We ran HSE06 hybrid DFT on monoclinic Tl$_3$Cr$_2$SbSe$_6$ (space group C2/m) and found that its calculated band gap is 0.09 eV.

When rhombohedral Sr$_2$Pd$_3$O$_8$ (space group R$\bar{3}$m) is calculated with r²SCAN shifted to the HSE06 gap, the refractive index at 589 nm (across c) is 2.61 and the refractive index at 589 nm (along c) is 2.29.